First-principles data

1. zinc-blende ZnS [F-43m], B on S's site: r2SCAN meta-GGA (remark: this charge state isn't settled) distance from the B atom to its nearest neighbour, S (charge +3) 1.85 Å, displacement of the B atom from the lattice site (charge +3) 2.30 Å